Computed values

At the r2SCAN+rVV10 level, Bi2In2Se5 (space group P-3m1, #164) shows a mean Bader charge (Bi) of 1.07 e, a mean Bader charge (In) of 0.92 e and a mean Bader charge (Se) of -0.80 e.
According to r²SCAN, La2Ir4ZnAs3 (space group P-4m2, #115) has a mean Bader charge (La) of 1.62 e, a mean Bader charge (Ir) of -0.82 e, a mean Bader charge (Zn) of 0.38 e and a mean Bader charge (As) of -0.12 e.
According to r2SCAN+U, Mg6ZnFeO8 (space group P4/mmm, #123) has a mean Bader charge (Mg) of 1.75 e, a mean Bader charge (Zn) of 1.31 e, a mean Bader charge (Fe) of 1.41 e and a mean Bader charge (O) of -1.65 e.
According to r²SCAN, LaIrCuAl5 (space group Imm2, #44) has a mean Bader charge (La) of 1.49 e, a mean Bader charge (Ir) of -4.69 e, a mean Bader charge (Cu) of -2.80 e and a mean Bader charge (Al) of 1.20 e.
According to r²SCAN, FeCoPt2 (space group P4/mmm, #123) has a mean Bader charge (Fe) of 0.87 e, a mean Bader charge (Co) of 0.51 e and a mean Bader charge (Pt) of -0.69 e.
According to r²SCAN, Au2NiAl (space group P4mm) has a mean Bader charge (Au) of -0.57 e, a mean Bader charge (Ni) of -0.84 e and a mean Bader charge (Al) of 1.97 e.
According to r²SCAN, Li2LaCeO2Se2 (space group P4mm) has a mean Bader charge (Li) of 0.87 e, a mean Bader charge (La) of 2.06 e, a mean Bader charge (Ce) of 2.04 e, a mean Bader charge (O) of -1.34 e and a mean Bader charge (Se) of -1.58 e.
At the r²SCAN level, Mg3TaPt4 (space group P4/mmm, #123) shows a mean Bader charge (Mg) of 1.61 e, a mean Bader charge (Ta) of 1.33 e and a mean Bader charge (Pt) of -1.54 e.
According to r2SCAN+rVV10, C30H40Br2O2S2 (space group P-1) has a mean Bader charge (C) of 0.04 e, a mean Bader charge (H) of 0.02 e, a mean Bader charge (O) of -1.17 e, a mean Bader charge (S) of 0.22 e and a mean Bader charge (Br) of -0.09 e.
At the r²SCAN level, Y5GaSi2 (space group I4/mcm) shows a mean Bader charge (Y) of 1.38 e, a mean Bader charge (Ga) of -2.58 e and a mean Bader charge (Si) of -2.12 e.
At the r²SCAN level, TiMoGe (space group Pmmn, #59) shows a mean Bader charge (Ti) of 1.27 e, a mean Bader charge (Mo) of 0.01 e and a mean Bader charge (Ge) of -1.28 e.
At the r²SCAN level, Hf2BSe (space group R-3m, #166) shows a mean Bader charge (Hf) of 1.76 e, a mean Bader charge (B) of -2.21 e and a mean Bader charge (Se) of -1.31 e.
At the r²SCAN level, Y2Pt7Al12 (space group P-6, #174) shows a mean Bader charge (Y) of 1.79 e, a mean Bader charge (Pt) of -3.76 e and a mean Bader charge (Al) of 1.90 e.
At the r2SCAN+rVV10 level, KSbPo2 (space group C2/c, #15) shows a mean Bader charge (K) of 0.77 e, a mean Bader charge (Sb) of 0.35 e and a mean Bader charge (Po) of -0.56 e.
At the r2SCAN+rVV10 level, RbInPo2 (space group I4/mcm) shows a mean Bader charge (Rb) of 0.76 e, a mean Bader charge (In) of 0.66 e and a mean Bader charge (Po) of -0.71 e.
At the r2SCAN+rVV10 level, CsK2AgCl4 (space group Cmcm, #63) shows a mean Bader charge (Cs) of 0.87 e, a mean Bader charge (K) of 0.85 e, a mean Bader charge (Ag) of 0.53 e and a mean Bader charge (Cl) of -0.77 e.
According to r²SCAN, YScB4 (space group Immm) has a mean Bader charge (Y) of 1.64 e, a mean Bader charge (Sc) of 1.60 e and a mean Bader charge (B) of -0.81 e.
At the r²SCAN level, CdGaAlS4 (space group I-4, #82) shows a mean Bader charge (Cd) of 0.96 e, a mean Bader charge (Ga) of 1.34 e, a mean Bader charge (Al) of 2.34 e and a mean Bader charge (S) of -1.16 e.
At the r2SCAN+rVV10 level, NaInTe2 (space group I4/mcm, #140) shows a mean Bader charge (Na) of 0.87 e, a mean Bader charge (In) of 0.82 e and a mean Bader charge (Te) of -0.84 e.
At the r²SCAN level, HfTi2Pd9 (space group P4/mmm, #123) shows a mean Bader charge (Hf) of 1.85 e, a mean Bader charge (Ti) of 1.57 e and a mean Bader charge (Pd) of -0.55 e.
At the r²SCAN level, Mg2NiCu5 (space group P4/mmm, #123) shows a mean Bader charge (Mg) of 1.59 e, a mean Bader charge (Ni) of -0.60 e and a mean Bader charge (Cu) of -0.51 e.
At the r²SCAN level, ScAuSi (space group P6_3mc, #186) shows a mean Bader charge (Sc) of 1.63 e, a mean Bader charge (Au) of -1.47 e and a mean Bader charge (Si) of -0.16 e.
According to r2SCAN+U, NaCrSi2O6 (space group C2/c, #15) has a mean Bader charge (Na) of 0.89 e, a mean Bader charge (Cr) of 1.95 e, a mean Bader charge (Si) of 3.33 e and a mean Bader charge (O) of -1.58 e.
According to r²SCAN, CrNiB3 (space group Cmcm, #63) has a mean Bader charge (Cr) of 1.14 e, a mean Bader charge (Ni) of 0.26 e and a mean Bader charge (B) of -0.47 e.